According to r2SCAN, Ba2Mg6In [P-3m1] has a DOS near E<sub>F</sub> (about ±0.2 eV) of 0.555 states/eV per atom.
According to r2SCAN, Fe<sub>5</sub>Co<sub>2</sub>Ni [#139] has a DOS near E<sub>F</sub> (about ±0.2 eV) of 0.580 states/eV per atom, a DOS spin polarization near E<sub>F</sub> of -55.69 % and a largest local magnetic moment (spin contribution) of 2.991 Bohr magnetons.
According to LDA, Fe<sub>7</sub>Pd<sub>2</sub> [#164] has a DOS near E<sub>F</sub> (about ±0.2 eV) of 1.026 states/eV per atom, a DOS spin polarization near E<sub>F</sub> of -61.73 % and a largest local magnetic moment (spin contribution) of 2.695 Bohr magnetons.
At the HISS level, MnNi<sub>6</sub> [#12] (on the lattice of MnFe6) shows a DOS near E<sub>F</sub> (about ±0.2 eV) of 0.292 states/eV per atom, a DOS spin polarization near E<sub>F</sub> of -31.56 % and a largest local magnetic moment (spin contribution) of 3.853 Bohr magnetons.